Simulation summary

1. monoclinic Zn9Mg2Ca(100) slab [C2/m], 12.7 Å film: r²SCAN+D4 WF 4.30 eV
2. ScPo [P63/mmc], (11-20) surface, 4.0 Å film: r2SCAN WF 3.70 eV
3. tetragonal InNbHf(110) slab [I4mm], 7.5 Å film: r²SCAN+D3(BJ) WF 4.44 eV
4. trigonal Nb3S4 [P-3m1], nanosheet, 1 layer: r²SCAN+D3(BJ) WF 5.83 eV
5. MnNiSe2 [P-3m1], (10-10) surface, 12.6 Å film: r²SCAN+rVV10 WF 5.38 eV
6. rhombohedral Ga3Y(0001) slab [R-3m], 9.2 Å film: PBEsol WF 3.94 eV
7. hexagonal Ni3Ti3Ge2Si(10-10) slab [P-62m], 16.0 Å film: PBEsol WF 3.80 eV
8. orthorhombic WNbSSe3 [Pmn21], nanosheet, 2 layers: r²SCAN+D3(BJ) (remark: doubtful) WF 5.67 eV
9. cubic AlAuScLi(110) slab [F-43m], 9.0 Å film: SCAN WF 3.06 eV
10. Y5Pd4In [P4/mmm], (101) surface, 13.7 Å film: rMS-RPBEl WF 3.52 eV
11. Mg4Au3Cu [R-3m], (11-20) surface, 9.1 Å film: HSE06 WF 4.03 eV
12. Y3Rh2Sn, (101) film, about 10 Å thick (on the ordered crystal's own axes), with Ir for the outermost Rh: HSEsol WF 3.22 eV
13. Ni6Zn2Ge [P-62m], (10-10) surface, 11.7 Å film: HSE06 WF 4.57 eV
14. Sr7Ca3 [P-1], (100) surface, 11.1 Å film: PBEsol WF 2.54 eV
15. rhombohedral Al4NiCo2(11-20) slab [R3m], 4.1 Å film: AM05 (remark: doubtful) WF 3.91 eV
16. tetragonal PtCo4Ir3(110) slab [P4mm], 3.7 Å film: HSE06 WF 4.89 eV
17. tetragonal Y5SbBi4(110) slab [I4/m], 13.9 Å film: r2SCAN WF 4.01 eV
18. Co3Ni2 [R-3m], (11-20) surface, 3.7 Å film: r2SCAN WF 4.24 eV
19. tetragonal Al4Cu3Mn(110) slab [P4/mmm], 6.2 Å film: HISS WF 4.48 eV
20. monoclinic AgNiSr3(010) slab [C2/m], 8.2 Å film: HSE06 (remark: doubtful: the cells may differ in a second way, such as a distortion that only some of them made, so their differences needn't come from the stated change) WF 2.37 eV
21. AlTa2, thin (101)-oriented layer, about 10 Å thick, with Co for the outermost Al: PBEsol WF 4.30 eV
22. rhombohedral Ga3Pt3Mg(10-11) slab [R-3], 11.0 Å film: HISS WF 4.57 eV
23. Cu8Au2Ge, thin (100)-oriented layer, about 13 Å thick (on the ordered crystal's own axes): PBEsol WF 4.96 eV
24. hexagonal Sn2Al3RhLa3(10-10) slab [P-62m], 19.3 Å film: PBEsol WF 3.14 eV